{"formula": "Na3AmSb2", "sg": "P-3m1", "xc": "r2SCAN+rVV10", "band centre from the Fermi level (filled shells, Sb 5p) [eV]": -1.48}
{"formula": "Ce8MnS17", "sg": "C2/m", "xc": "r²SCAN", "band centre from the Fermi level (filled shells, S 3p) [eV]": -2.69}
{"formula": "La6GeP4", "sg": "Cmcm", "xc": "r2SCAN+rVV10", "band centre from the Fermi level (filled shells, Ge 4p) [eV]": -1.25, "electrons per atom (filled shells, P 3p)": 3.8, "band centre from the Fermi level (filled shells, P 3p) [eV]": -2.37}
{"formula": "Y2SnAs", "sg": "Cmcm", "xc": "r2SCAN+rVV10", "band centre from the Fermi level (filled shells, As 4s) [eV]": -10.65, "electrons per atom (filled shells, As 4p)": 4.0, "band centre from the Fermi level (filled shells, As 4p) [eV]": -2.59}
{"formula": "Tl2AgCuCl5", "sg": "Cmc21", "xc": "r2SCAN+U+rVV10", "band centre from the Fermi level (filled shells, Cu 3d) [eV]": -2.38, "electrons per atom (filled shells, Cl 3p)": 5.5, "band centre from the Fermi level (filled shells, Cl 3p) [eV]": -2.74}
{"formula": "Sn4BiSbTe2", "sg": "P2/m", "xc": "r2SCAN+rVV10", "band centre from the Fermi level (filled shells, Te 5s) [eV]": -11.49, "electrons per atom (filled shells, Te 5p)": 4.2, "band centre from the Fermi level (filled shells, Te 5p) [eV]": -3.08}
{"formula": "YbSc2Bi", "sg": "Cmcm", "xc": "r2SCAN+rVV10", "band centre from the Fermi level (filled shells, Bi 6s) [eV]": -11.38, "electrons per atom (filled shells, Bi 6p)": 3.9, "band centre from the Fermi level (filled shells, Bi 6p) [eV]": -2.93}
{"formula": "La6Sb2AsTe3", "sg": "C2/m", "xc": "r2SCAN+rVV10", "band centre from the Fermi level (filled shells, Te 5s) [eV]": -12.01, "electrons per atom (filled shells, Te 5p)": 4.4, "band centre from the Fermi level (filled shells, Te 5p) [eV]": -3.76}
{"formula": "Sc4HfSb5", "sg": "Immm", "xc": "r2SCAN+rVV10", "band centre from the Fermi level (filled shells, Sb 5p) [eV]": -3.00}
{"formula": "La2NiSb2", "sg": "P6_3/mmc", "xc": "r2SCAN+rVV10", "band centre from the Fermi level (filled shells, Sb 5s) [eV]": -9.12, "electrons per atom (filled shells, Sb 5p)": 3.7, "band centre from the Fermi level (filled shells, Sb 5p) [eV]": -2.34}
{"formula": "K3NpSn2S6", "sg": "C2/m", "xc": "r2SCAN+rVV10", "band centre from the Fermi level (filled shells, Sn 5s) [eV]": -5.44, "electrons per atom (filled shells, Sn 5p)": 1.7, "electrons per atom (filled shells, S 3p)": 4.7, "band centre from the Fermi level (filled shells, S 3p) [eV]": -2.74}
{"formula": "ScPuSe2", "sg": "R-3m", "xc": "r²SCAN", "band centre from the Fermi level (filled shells, Se 4p) [eV]": -4.80}